DFT results

monoclinic TiV₃O₈ (Cc)
functional: r2SCAN+U and HSE06
remark: signs depend on the cell's orientation
piezoelectric modulus d11: 3.0 pC/N
piezoelectric modulus d12: -2.2 pC/N
piezoelectric modulus d13: -1.1 pC/N
piezoelectric modulus d15: -0.9 pC/N
piezoelectric modulus d24: 1.5 pC/N
piezoelectric modulus d26: 0.7 pC/N

hexagonal Sm₃BeCrS₇ (P6₃)
functional: r2SCAN
Sm RMS displacement per axis at 0 K: 0.036 Å
Be RMS displacement per axis at 0 K: 0.069 Å
Cr RMS displacement per axis at 0 K: 0.041 Å
S RMS displacement per axis at 0 K: 0.050 Å

double perovskite La₂MnTiO₆
functional: r2SCAN+U and HSE06
high-frequency dielectric constant ε∞: 4.81
vibrational part of the static dielectric constant: 30.5
optical index n: 2.19
birefringence Δn: 0.029
optical reflectivity at photon energies below Eg: 0.140
αel: 17.1 Å³ per formula unit

rhombohedral CaSn(H₂PO₂)₆ (R3̄)
functional: r2SCAN+rVV10 and r2SCAN
frequency ω of the strongest infrared-active mode: 1180 cm⁻¹
integrated IR intensity (strongest peak): 3102 km/mol
IR intensity summed over all modes: 12062 km/mol
highest polar LO phonon frequency: 2492 cm⁻¹